Calculated properties

Compound & Case & Method & Remark & Result \\
\hline
a free-standing (101) film of 8 cation layers cut from polar orthorhombic (Pca21) Hf0.5Zr0.5O2 & polar axis c, Hf and Zr in alternate planes, with 3 HCl taken up on each face per 37 Å² cell & r²SCAN+rVV10 & not checked against measurements; includes the effect of the field from its faces' net charge; the bare film is only metastable; it may have no barrier to the lower form; only metastable & binding energy per adsorbed HCl relative to the pristine film (negative for favorable binding) -1.623 eV \\
free-standing (001) slab of tetragonal (P42/nmc) HfO$_2$ with 6 cation layers & Miller indices based on a 3.6 × 3.6 × 5.2 Å unit cell, each surface carrying 2 extra O in peroxide form per 25 Å² cell & one-shot HSE06 on r²SCAN+rVV10 orbitals and geometries & not checked against measurements; the bare film is only metastable; it may have no barrier to the lower form; only metastable & oxygen adsorption energy E$_{ads}$ per adatom in the peroxo configuration, with respect to the clean film and O$_2$ (exothermic if negative) 0.564 eV; IE shift vs. bare film (from bulk E$_v$, avg. of both faces) 0.34 eV \\
free-standing (112) slab of tetragonal (P42/nmc) ZrO$_2$ with 8 cation layers & Miller indices based on a 3.6 × 3.6 × 5.2 Å unit cell, each surface carrying 3 extra O in peroxide form per 37 Å² cell & LDA on r²SCAN+rVV10 geometries & not checked against measurements; the bare film is only metastable & oxygen adsorption energy E$_{ads}$ per adatom in the peroxo configuration, with respect to the clean film and O$_2$ (exothermic if negative) -0.094 eV \\